HSE06 hybrid DFT predicts that bismuth platinate pyrochlore has a high-frequency relative permittivity of 7.33, a real part of the refractive index of 2.71, a n_max − n_min of 0.000, an electronic zero-frequency reflectivity R(0) of 0.212 and an electronic polarizability α_e of 22.9 Å³ per formula unit. r2SCAN meta-GGA gives Sr3ZnPdO6 (space group R-3c) a high-frequency relative permittivity of 4.57, an ionic contribution to the dielectric constant of 8.83, a real part of the refractive index of 2.14, a n_max − n_min of 0.158, an electronic zero-frequency reflectivity R(0) of 0.132 and an electronic polarizability α_e of 19.2 Å³ per formula unit. r2SCAN meta-GGA predicts that SrBi₃CuS₆ (space group Pmc2₁) has a high-frequency relative permittivity of 10.4, an ionic contribution to the dielectric constant of 65.9, a real part of the refractive index of 3.22, a n_max − n_min of 0.466, an electronic zero-frequency reflectivity R(0) of 0.277 and an electronic polarizability α_e of 47.7 Å³ per formula unit. r2SCAN meta-GGA predicts that Zn₂VN₃ (space group Cmc2₁) has a high-frequency relative permittivity of 8.07, an ionic contribution to the dielectric constant of 8.16, a real part of the refractive index of 2.84, a n_max − n_min of 0.135, an electronic zero-frequency reflectivity R(0) of 0.230 and an electronic polarizability α_e of 11.5 Å³ per formula unit. HSE06 hybrid DFT gives SrFeSn(PO₄)₃ (space group R3̄) a high-frequency relative permittivity of 2.87, a real part of the refractive index of 1.70, a n_max − n_min of 0.023, an electronic zero-frequency reflectivity R(0) of 0.067 and an electronic polarizability α_e of 21.7 Å³ per formula unit. HSE06 hybrid DFT predicts that barium nickel tungstate (space group Fm3̄m) has a high-frequency relative permittivity of 4.52, a real part of the refractive index of 2.13, a n_max − n_min of 0.000, an electronic zero-frequency reflectivity R(0) of 0.130 and an electronic polarizability α_e of 17.0 Å³ per formula unit. Experiment gives K2SnCl6 (I1_1 type, Fm-3m) a refractive index of 1.6574 (at 589 nm). r2SCAN and r2SCAN+rVV10 gives potassium hexachlorostannate (space group P2₁/c) a high-frequency relative permittivity of 2.81, an ionic contribution to the dielectric constant of 2.79, a real part of the refractive index of 1.68, a n_max − n_min of 0.003, an electronic zero-frequency reflectivity R(0) of 0.064 and an electronic polarizability α_e of 21.8 Å³ per formula unit. r2SCAN meta-GGA gives delafossite LuAgO₂ a high-frequency relative permittivity of 4.84, an ionic contribution to the dielectric constant of 5.48, a real part of the refractive index of 2.20, a n_max − n_min of 0.063, an electronic zero-frequency reflectivity R(0) of 0.141 and an electronic polarizability α_e of 8.36 Å³ per formula unit. r2SCAN meta-GGA gives Hg2GeSiP4 (space group I-4) a high-frequency relative permittivity of 13.1, an ionic contribution to the dielectric constant of 4.36, a real part of the refractive index of 3.62, a n_max − n_min of 0.041, an electronic zero-frequency reflectivity R(0) of 0.321 and an electronic polarizability α_e of 33.3 Å³ per formula unit. HSE06 hybrid DFT predicts that La₂YSbO₇ (space group Imma) has a high-frequency relative permittivity of 3.84, a real part of the refractive index of 1.96, a n_max − n_min of 0.016, an electronic zero-frequency reflectivity R(0) of 0.105 and an electronic polarizability α_e of 18.7 Å³ per formula unit. r2SCAN and HSE06 predicts that Gd₃YO₆ (space group R3̄) has a high-frequency relative permittivity of 3.68, an ionic contribution to the dielectric constant of 9.51, a real part of the refractive index of 1.92, a n_max − n_min of 0.015, an electronic zero-frequency reflectivity R(0) of 0.099 and an electronic polarizability α_e of 17.6 Å³ per formula unit. r2SCAN and r2SCAN+rVV10 predicts that lead metavanadate (space group C2/m) has a high-frequency relative permittivity of 5.20, an ionic contribution to the dielectric constant of 16.0, a real part of the refractive index of 2.28, a n_max − n_min of 0.138, an electronic zero-frequency reflectivity R(0) of 0.152 and an electronic polarizability α_e of 17.2 Å³ per formula unit. HSE06 hybrid DFT gives Ba₂Cu(AsO₄)₂ (space group C2/m) a high-frequency relative permittivity of 2.81, a real part of the refractive index of 1.68, a n_max − n_min of 0.071, an electronic zero-frequency reflectivity R(0) of 0.064 and an electronic polarizability α_e of 20.1 Å³ per formula unit. r2SCAN and HSE06 gives CuMg(SO₄)₂ (space group P2₁/c) a high-frequency relative permittivity of 2.68, an ionic contribution to the dielectric constant of 3.54, a real part of the refractive index of 1.64, a n_max − n_min of 0.079, an electronic zero-frequency reflectivity R(0) of 0.058 and an electronic polarizability α_e of 11.9 Å³ per formula unit. HSE06 hybrid DFT gives lead(II) ferrocyanide (space group P3̄) a high-frequency relative permittivity of 3.74, a real part of the refractive index of 1.93, a n_max − n_min of 0.095, an electronic zero-frequency reflectivity R(0) of 0.101 and an electronic polarizability α_e of 26.4 Å³ per formula unit. r2SCAN and r2SCAN+rVV10 gives AuGaTe (space group P2₁/c) a high-frequency relative permittivity of 19.4, an ionic contribution to the dielectric constant of 5.47, a real part of the refractive index of 4.40, a n_max − n_min of 1.788, an electronic zero-frequency reflectivity R(0) of 0.396 and an electronic polarizability α_e of 15.4 Å³ per formula unit. r2SCAN meta-GGA predicts that InGeF₇ (space group P2₁) has a high-frequency relative permittivity of 2.31, an ionic contribution to the dielectric constant of 5.37, a real part of the refractive index of 1.52, a n_max − n_min of 0.011, an electronic zero-frequency reflectivity R(0) of 0.042 and an electronic polarizability α_e of 7.95 Å³ per formula unit. HSE06 hybrid DFT gives LaIrSbO6 (space group P312) a high-frequency relative permittivity of 4.40, a real part of the refractive index of 2.10, a n_max − n_min of 0.243, an electronic zero-frequency reflectivity R(0) of 0.125 and an electronic polarizability α_e of 15.9 Å³ per formula unit. HSE06 hybrid DFT gives CuTaF6 (space group I4/m) a high-frequency relative permittivity of 2.37, a real part of the refractive index of 1.54, a n_max − n_min of 0.028, an electronic zero-frequency reflectivity R(0) of 0.045 and an electronic polarizability α_e of 9.69 Å³ per formula unit. HSE06 hybrid DFT gives AgMnAs₂O₇ (space group C2) a high-frequency relative permittivity of 4.14, a real part of the refractive index of 2.03, a n_max − n_min of 0.194, an electronic zero-frequency reflectivity R(0) of 0.116 and an electronic polarizability α_e of 16.9 Å³ per formula unit. HSE06 hybrid DFT predicts that K2CdP2O7 (space group C2/c) has a high-frequency relative permittivity of 2.57, a real part of the refractive index of 1.60, a n_max − n_min of 0.007, an electronic zero-frequency reflectivity R(0) of 0.054 and an electronic polarizability α_e of 13.6 Å³ per formula unit. HSE06 hybrid DFT predicts that Ca₂TeO₅ (space group C2/c) has a high-frequency relative permittivity of 3.30, a real part of the refractive index of 1.82, a n_max − n_min of 0.031, an electronic zero-frequency reflectivity R(0) of 0.084 and an electronic polarizability α_e of 11.0 Å³ per formula unit. PBEsol+U gives AgBiFe₂O₆(O₂) (space group P1) a high-frequency relative permittivity of 21.6, an ionic contribution to the dielectric constant of 16.0, a real part of the refractive index of 4.65, a n_max − n_min of 2.027, an electronic zero-frequency reflectivity R(0) of 0.418 and an electronic polarizability α_e of 31.1 Å³ per formula unit. HSE06 hybrid DFT gives Nb₂O₂(Se₂O₅)(SeO₃)₂ (space group Pc) a high-frequency relative permittivity of 3.92, a real part of the refractive index of 1.98, a n_max − n_min of 0.113, an electronic zero-frequency reflectivity R(0) of 0.108 and an electronic polarizability α_e of 32.5 Å³ per formula unit. HSE06 hybrid DFT gives Ba3Sc2O6 (space group I4/mmm) a high-frequency relative permittivity of 3.73, a real part of the refractive index of 1.93, a n_max − n_min of 0.013, an electronic zero-frequency reflectivity R(0) of 0.101 and an electronic polarizability α_e of 21.0 Å³ per formula unit. HSE06 hybrid DFT gives layered lithium chromium oxide (space group R3̄m) a high-frequency relative permittivity of 4.14, a real part of the refractive index of 2.03, a n_max − n_min of 0.326, an electronic zero-frequency reflectivity R(0) of 0.116 and an electronic polarizability α_e of 4.26 Å³ per formula unit. HSE06 hybrid DFT gives Mg14ZnVO16 (space group Pmmm) a high-frequency relative permittivity of 3.17, a real part of the refractive index of 1.78, a n_max − n_min of 0.015, an electronic zero-frequency reflectivity R(0) of 0.079 and an electronic polarizability α_e of 30.1 Å³ per formula unit. HSE06 hybrid DFT predicts that Ag₄TeF₁₀ (space group I4/m) has a high-frequency relative permittivity of 8.50, a real part of the refractive index of 2.92, a n_max − n_min of 1.166, an electronic zero-frequency reflectivity R(0) of 0.239 and an electronic polarizability α_e of 35.1 Å³ per formula unit. r2SCAN+rVV10 and PBEsol+U predicts that MnAs₄S₇ (space group C2/m) (remark: has imaginary modes) has a high-frequency relative permittivity of 18.1, a real part of the refractive index of 4.26, a n_max − n_min of 2.108, an electronic zero-frequency reflectivity R(0) of 0.384, an electronic polarizability α_e of 50.8 Å³ per formula unit and a highest polar longitudinal optical phonon frequency of 368 cm⁻¹. r2SCAN meta-GGA gives Ba₂ZnN₂ (space group I4/mmm) a high-frequency relative permittivity of 6.36, an ionic contribution to the dielectric constant of 22.3, a real part of the refractive index of 2.52, a n_max − n_min of 0.649, an electronic zero-frequency reflectivity R(0) of 0.187 and an electronic polarizability α_e of 17.2 Å³ per formula unit. HSE06 hybrid DFT gives SrLa₂Se₄ (space group I4̄2d) a high-frequency relative permittivity of 7.14, a real part of the refractive index of 2.67, a n_max − n_min of 0.018, an electronic zero-frequency reflectivity R(0) of 0.207 and an electronic polarizability α_e of 30.4 Å³ per formula unit. r2SCAN meta-GGA gives samarium calcium oxyborate (space group Cm) a high-frequency relative permittivity of 3.04, an ionic contribution to the dielectric constant of 7.51, a real part of the refractive index of 1.74, a n_max − n_min of 0.034, an electronic zero-frequency reflectivity R(0) of 0.073 and an electronic polarizability α_e of 21.9 Å³ per formula unit.